Relaxed structures from a DFT study of an As vacancy near the interface of Al2O3 on Ga-terminated GaAs(001)

They can include metastable forms and reference structures, such as a clean host or a free molecule. Learned potentials proposed many of the starting structures, and made any amorphous part.

A periodic cell (Al112As95Ga112H4O190, charge +3), relaxed in HSE06:
513
Lattice="11.3358 11.3358 0 -11.3358 11.3358 0 -0.0466 0.1965 31.2178" pbc="T T T"
Ga 8.662 8.698 0.149
O 1.77 4.13 0.218
Ga -2.673 8.695 0.161
Ga -8.769 8.831 0.236
Ga 2.577 8.821 0.21
O 1.738 15.43 0.234
Ga 0.129 11.248 0.31
Ga -11.206 11.26 0.314
Ga -3.18 14.09 0.254
Ga 8.165 14.083 0.261
Ga -5.548 16.849 0.314
Ga 5.793 16.843 0.341
Ga -6.08 11.816 0.487
Ga 5.262 11.811 0.464
Ga 2.864 14.238 0.948
Ga 2.864 2.923 0.959
As -1.524 4.3 1.388
As -1.528 15.633 1.386
As 1.259 7.159 1.466
As -4.276 7.274 1.497
As 7.061 7.271 1.481
As 1.249 18.494 1.474
As -7.245 10.068 1.713
As -1.446 10.055 1.743
As 4.098 10.06 1.689
As 9.887 10.057 1.734
As 1.339 1.354 1.906
As 1.338 12.675 1.903
As -4.377 12.805 1.874
As 6.953 12.8 1.869
As 4.369 4.45 1.957
As 4.356 15.773 1.959
Ga -2.88 5.746 2.917
Ga -2.883 17.08 2.909
Ga -0.121 2.975 2.985
Ga 2.686 5.85 3.023
Ga -0.04 8.535 3.047
Ga -5.734 8.617 3.006
Ga 5.604 8.612 2.986
Ga -0.12 14.305 2.98
Ga 2.68 17.181 3.031
Ga -0.048 19.873 3.048
Ga -2.892 11.385 3.189
Ga 8.44 11.382 3.182
Ga 2.782 11.35 3.283
Ga -8.557 11.366 3.295
Ga -5.638 14.308 3.325
Ga 5.693 14.302 3.326
As 1.324 4.359 4.447
As -1.49 7.13 4.446
As -1.496 18.462 4.441
As -1.5 1.567 4.499
As -7.183 7.229 4.464
As 4.156 7.234 4.453
As -4.34 9.971 4.539
As 6.991 9.961 4.524
As -1.495 12.901 4.507
As 1.315 15.688 4.452
As -4.21 4.436 4.568
As 1.32 9.927 4.579
As 4.195 12.845 4.61
As -7.136 12.857 4.616
As -4.205 15.774 4.568
As 1.313 21.269 4.577
Ga 2.729 2.958 5.928
Ga -5.754 5.804 5.893
Ga -0.071 5.755 5.896
Ga 5.581 5.808 5.878
Ga -2.89 8.545 5.906
Ga 8.434 8.537 5.895
Ga -0.082 11.436 5.905
Ga 11.248 11.442 5.898
Ga 2.725 14.282 5.929
Ga -0.084 17.087 5.901
Ga -2.867 2.957 5.965
Ga 2.782 8.579 5.965
Ga -5.716 11.426 5.984
Ga 5.619 11.415 5.969
Ga -2.871 14.291 5.97
Ga 2.77 19.919 5.968
As 1.33 1.508 7.347
As 4.187 4.372 7.321
As -1.478 9.998 7.331
As 9.841 9.999 7.308
As 4.172 15.699 7.326
As -1.457 4.357 7.376
As -4.336 7.186 7.357
As 1.345 7.162 7.355
As 6.999 7.171 7.354
As -7.162 10.016 7.376
As 4.182 10.012 7.379
As 1.329 12.837 7.359
As -4.302 12.874 7.377
As 7.032 12.864 7.358
As -1.47 15.691 7.387
As 1.333 18.495 7.352
Ga 2.771 5.759 8.746
Ga -2.882 11.422 8.745
Ga 8.456 11.427 8.726
Ga 5.586 14.274 8.75
Ga -0.07 2.92 8.772
Ga -2.902 5.768 8.755
Ga -5.749 8.605 8.778
Ga -0.049 8.602 8.774
Ga 5.607 8.603 8.764
Ga -8.583 11.435 8.773
Ga 2.759 11.423 8.778
Ga -0.084 14.248 8.78
Ga -5.752 14.293 8.77
Ga -2.931 17.083 8.777
Ga 2.756 17.094 8.757
Ga -0.077 19.942 8.751
As 1.368 4.339 10.163
As -1.493 7.195 10.19
As 4.173 7.196 10.188
As -4.317 10.036 10.154
As 7.042 10.025 10.16
As -7.152 12.845 10.186
As -1.489 12.818 10.206
As 4.175 12.844 10.189
As 9.847 12.819 10.195
As -4.334 15.683 10.248
As 1.325 15.683 10.161
As 6.994 15.709 10.18
As -1.509 18.521 10.174
As 4.149 18.528 10.183
As 1.348 21.334 10.212
As 1.377 10.003 10.26
Ga -0.038 5.765 11.547
Ga 8.42 14.273 11.547
Ga -0.037 0.112 11.62
Ga 2.738 2.906 11.572
Ga -5.752 5.814 11.593
Ga 5.556 5.81 11.617
Ga -2.946 8.614 11.574
Ga 8.441 8.629 11.58
Ga -5.713 11.431 11.592
Ga -0.063 11.431 11.646
Ga 5.651 11.434 11.558
Ga -2.938 14.188 11.637
Ga 2.723 14.269 11.554
Ga -0.093 17.098 11.574
Ga 2.8 8.556 11.678
Ga 2.743 19.902 11.659
As -1.435 4.316 12.94
As 4.103 15.723 12.925
As 4.181 4.314 12.988
As -4.377 7.266 13.027
As -7.09 9.99 12.994
As -1.522 9.989 13.015
As 1.369 12.873 13.038
As 6.93 12.913 13.029
As -1.511 15.663 12.962
As 1.362 1.525 13.073
As 1.332 7.158 13.11
As 7.047 7.217 13.061
As 4.308 10.018 13.1
As -4.363 12.807 13.105
As 1.28 18.467 13.057
As -1.442 21.277 13.061
Ga 8.659 11.679 14.138
Ga -2.883 5.769 14.209
Ga 2.519 5.409 14.32
Ga -8.464 11.414 14.381
Ga -0.091 14.323 14.435
Ga 5.418 14.366 14.406
Ga -0.055 2.99 14.469
Ga -0.187 8.565 14.464
Ga -2.941 11.322 14.491
Ga 2.898 11.56 14.453
Ga -5.747 14.332 14.495
Ga -2.965 16.932 14.458
Ga 2.741 17.053 14.451
Ga -5.818 8.603 14.589
As 5.931 8.824 14.559
Ga -0.074 19.847 14.585
As -4.388 4.487 15.563
As 1.355 10.1 15.628
As -1.572 7.031 15.844
As -9.757 9.912 15.775
As -1.576 12.906 15.778
As 9.846 12.84 15.897
As -7.177 12.867 15.867
As -4.646 15.97 15.876
As -1.551 18.306 15.917
As 3.973 18.539 15.898
As 4.041 13.077 15.999
As 1.321 15.66 15.952
As 1.364 4.271 16.111
As -4.284 9.943 16.079
H 4.104 6.471 16.227
Ga 7.25 10.064 16.297
Ga 4.99 7.609 16.836
Ga -3.233 14.35 16.87
Ga 8.157 14.31 16.912
Ga -11.053 11.496 16.983
Ga 0.063 11.641 16.994
Ga 5.824 11.887 17.106
Ga 5.563 17.157 17.067
Ga -3.229 8.03 17.347
Ga -5.52 11.726 17.252
Ga 0.086 6.018 17.356
Ga 0.159 17.302 17.373
Ga -3.107 19.439 17.459
Ga 2.099 9.038 17.623
Ga -8.679 13.877 17.565
Ga 2.294 14.11 17.627
Ga 2.651 19.911 17.723
O 0.709 7.784 17.924
O 3.892 8.66 17.931
O -4.331 13.09 17.872
O 6.921 13.234 17.915
O 0.918 19.004 17.933
O -4.715 7.123 17.982
H 5.001 16.036 18.023
O 6.392 7.589 18.079
O -9.967 12.54 18.168
O 1.204 12.607 18.191
O -0.235 10.447 18.422
O -0.136 21.738 18.448
O -2.645 3.746 18.466
O -2.584 14.985 18.457
O -7.011 8.4 18.641
O 4.856 11.179 18.583
O 3.474 3.665 18.707
O -6.555 11.274 18.723
O -2.055 8.04 18.889
Al -0.441 8.764 18.858
O -1.868 19.335 18.928
Al -0.188 20.033 18.857
O -0.127 5.151 18.975
O 2.815 15.214 19.021
O -0.049 16.382 18.956
O -8.989 9.958 19.225
O 2.23 10.087 19.223
Al 3.99 9.78 19.457
Al -10.169 11.28 19.55
Al -3.736 13.705 19.468
Al 7.539 13.798 19.529
Al -5.557 7.61 19.571
Al 1.009 11.377 19.595
Al -1.346 3.902 19.698
Al -1.267 15.158 19.684
Al -7.275 9.746 19.804
Al 5.934 7.589 19.88
Al 5.285 12.051 20.021
O -4.871 15.047 20.059
O 6.373 15.11 20.123
Al -6.808 15.272 20.083
Al 4.386 15.359 20.082
O 4.97 5.897 20.211
Al -6.108 12.123 20.164
Al 1.401 16.064 20.171
O 4.904 17.359 20.209
O -2.174 2.311 20.279
O 0.372 3.225 20.342
Al 1.204 4.869 20.284
O 1.81 6.657 20.303
O -4.392 12.07 20.32
O 6.979 12.085 20.286
O -2.166 13.593 20.292
O 1.891 17.908 20.321
O -4.051 6.908 20.443
O -5.265 9.32 20.425
O 6.298 9.33 20.444
O 0.364 14.47 20.381
O -3.879 18.153 20.405
Al -2.535 7.703 20.631
O 4.204 8.27 20.601
O -0.103 8.64 20.6
O 4.377 13.469 20.587
Al -2.38 19.031 20.644
O 0.039 19.929 20.626
Al -4.146 5.202 20.844
O -0.457 11.285 20.799
O 10.937 11.3 20.786
O -6.909 13.552 20.848
Al -4.002 16.428 20.812
O -2.327 4.918 20.887
Al 3.462 6.576 20.91
O -2.218 16.168 20.895
O 4.296 10.891 21.022
O -9.444 12.232 20.966
O 1.847 12.222 21.019
O 2.951 4.617 21.137
O -2.636 9.376 21.146
Al 3.476 18.001 21.065
O -7.452 8.409 21.158
O 8.829 9.365 21.195
Al -4.026 10.503 21.226
Al 7.445 10.53 21.226
O -7.053 10.992 21.206
Al 9.764 12.478 21.346
O 3.107 15.943 21.295
Al 0.489 7.14 21.437
Al -1.595 12.475 21.405
Al 0.591 18.379 21.46
Al 0.915 2.198 21.634
Al -0.996 9.833 21.65
Al -0.838 21.147 21.626
O 0.231 5.353 21.71
Al 3.44 12.416 21.702
Al 0.919 13.553 21.736
O 0.364 16.587 21.708
Al -7.944 12.492 21.864
O -1.497 7.156 22.069
Al 5.083 9.326 22.051
O -1.386 18.425 22.055
O 8.589 11.626 22.234
Al -6.323 9.261 22.284
O -2.754 11.563 22.256
Al -1.424 5.286 22.444
Al -1.294 16.552 22.428
O -4.548 16.508 22.501
O -0.556 1.898 22.592
O -4.576 5.216 22.562
O 3.557 6.649 22.736
O -0.56 13.176 22.66
O 2.182 2.701 22.791
O 6.479 10.358 22.808
Al 2.941 4.411 22.941
O 6.049 7.889 22.895
O -4.871 10.325 22.862
O 2.147 14.105 22.874
O 3.54 17.876 22.927
O 1.012 7.702 23.015
O -5.296 7.871 23.064
Al 2.974 15.809 23.062
O 1.057 19.006 23.06
Al 5.384 6.2 23.221
O -2.339 3.86 23.335
O 3.671 9.395 23.307
O 4.03 12.135 23.332
O -4.654 13.425 23.281
O 6.668 13.445 23.258
O -2.302 15.167 23.347
Al -5.952 6.182 23.359
O -0.598 9.699 23.356
O -0.541 21.044 23.35
O -7.346 12.136 23.481
Al -4.089 15.109 23.516
Al 7.203 15.127 23.539
O -6.743 15.765 23.496
O -7.632 9.38 23.62
O 4.635 15.718 23.623
Al 2.629 7.932 23.731
Al -3.665 11.676 23.786
Al 7.668 11.706 23.763
Al 2.65 19.225 23.834
Al -0.71 7.626 23.868
Al -0.674 18.934 23.87
Al -1.493 2.466 23.996
O -0.737 5.835 24.049
Al 7.118 8.885 24.02
Al -4.2 8.861 24.121
Al -1.483 13.779 24.051
O -0.69 17.139 24.055
Al 5.319 12.926 24.245
Al 3.102 10.87 24.328
O -9.847 12.025 24.283
O 1.526 11.994 24.255
Al -5.996 12.912 24.284
O 2.041 4.427 24.495
O 8.241 10.185 24.534
Al 0.416 10.645 24.487
Al -8.254 10.876 24.493
Al 0.391 22.004 24.521
Al 1.536 2.564 24.614
O -3.085 10.181 24.59
Al 1.547 13.915 24.637
O 2.038 15.786 24.601
O -2.543 7.812 24.709
O -2.539 19.146 24.656
O 8.769 12.738 24.84
O -0.176 3.094 24.946
O 1.834 9.632 24.919
O -2.568 12.714 24.867
O 5.281 6.312 24.969
O -0.168 14.412 24.993
O -6.055 6.28 25.103
O -9.565 9.706 25.08
O -4.564 15.544 25.137
O -4.906 11.826 25.233
O 6.43 11.842 25.198
O 6.788 15.529 25.186
Al -6.367 15.811 25.299
Al -0.488 4.803 25.414
O 2.35 7.166 25.399
O -6.712 14.002 25.435
Al 4.982 15.773 25.416
Al -0.467 16.129 25.436
O 6.078 8.955 25.539
Al -1.833 9.391 25.525
O 4.614 13.956 25.457
O 2.322 18.518 25.509
Al -1.867 20.718 25.495
O -0.282 8.195 25.571
O -5.224 8.952 25.644
O -0.312 19.513 25.591
O -0.683 10.772 25.844
O 10.582 10.783 25.835
O 4.003 11.361 25.821
Al 2.249 5.449 25.964
O -7.333 11.408 25.95
Al 2.242 16.795 26.062
Al 1.378 8.447 26.188
Al 5.832 7.328 26.266
Al 5.657 10.519 26.337
O -1.964 16.456 26.336
Al 1.331 19.798 26.27
O 2.022 2.314 26.373
O -1.957 5.126 26.35
Al -5.496 7.329 26.361
Al -5.683 10.52 26.397
Al -3.54 12.48 26.444
Al 7.793 12.491 26.423
O 2.013 13.598 26.379
Al -2.392 7.101 26.526
Al -2.394 18.428 26.492
O 3.776 4.883 26.576
Al 3.682 13.006 26.556
Al -7.63 13.09 26.589
Al -3.749 4.566 26.736
O 0.642 5.237 26.699
Al -3.765 15.901 26.695
O 3.757 16.185 26.667
O -4.026 17.833 26.746
O -4.009 6.502 26.826
O 0.617 16.568 26.766
O -3.42 14.12 27.036
O 7.918 14.115 27.048
O -2.448 8.912 27.109
O -2.484 20.236 27.081
O 4.617 7.237 27.534
O -6.728 7.235 27.606
Al -0.792 11.084 27.576
Al 10.53 11.089 27.563
O -4.654 11.492 27.627
O 6.69 11.474 27.589
O 2.093 9.021 27.708
Al 0.856 2.302 27.775
O 4.821 9.839 27.798
O -2.26 12.016 27.803
O 9.07 12.026 27.809
Al 0.853 13.629 27.784
O -5.282 15.865 27.8
O 6.043 15.858 27.818
O 2.086 20.347 27.789
O -6.511 9.84 27.862
O -0.668 3.169 27.986
O -1.397 6.912 28.002
O -10.646 11.894 28.02
O 0.7 11.888 28.044
O -0.669 14.493 27.998
O -1.426 18.246 27.993
Al -0.96 5.168 28.11
Al -0.96 16.508 28.113
Al 4.518 5.542 28.221
O -6.985 13.028 28.203
O 4.343 12.971 28.163
Al 4.5 16.875 28.277
Al -2.326 2.652 28.433
Al -7.589 8.539 28.418
Al 3.745 8.533 28.352
Al -2.331 13.999 28.431
O -0.32 9.694 28.525
O -0.335 21.029 28.501
O -2.72 4.511 28.754
Al -1.668 8.545 28.776
Al -6.511 11.325 28.771
Al 4.833 11.293 28.753
O -2.713 15.847 28.761
Al -1.693 19.882 28.754
Al 1.431 10.342 28.913
Al -9.915 10.361 28.919
O 3.023 5.385 29.035
O 1.858 2.845 29.112
O 1.873 14.178 29.107
O 3.004 16.746 29.096
Al -3.647 11.455 29.23
Al 7.694 11.453 29.205
Al -4.395 4.858 29.304
O -8.316 11.308 29.282
O 3.031 11.278 29.277
Al -4.392 16.198 29.289
Al 3.142 13.044 29.497
Al -8.198 13.067 29.521
O 0.096 5.346 29.573
O 0.083 16.683 29.586
O -5.669 6.021 29.748
O 5.672 6.036 29.719
O -2.913 9.844 29.723
O 8.419 9.839 29.703
Al 1.722 4.593 29.758
Al 1.703 15.919 29.779
O -3.053 13.187 29.878
O 8.286 13.185 29.882
O 3.495 8.488 30.025
O -7.801 8.491 30.095
O 6.008 11.445 30.062
O -5.335 11.459 30.087
H -0.569 0.969 30.4
H -0.578 12.295 30.404
O -1.553 7.722 30.474
O -1.557 19.062 30.463
O 1.182 10.148 30.699
O 1.175 21.489 30.701
O -4.437 15.574 30.925
O 6.913 15.574 30.941
O -7.402 13.315 31.047
O 3.941 13.308 31.021
Ga -0.472 6.257 31.132
Ga -0.486 17.6 31.134
